When V6BC3 (Amm2, No. 38) is calculated with DFT-PBEsol, the calculated band gap is 0.00 eV.
When GeH2 (P43212) (+1.12% shear strain between [100] and [001]) is calculated with GLLB-SC, the calculated band gap is 1.98 eV.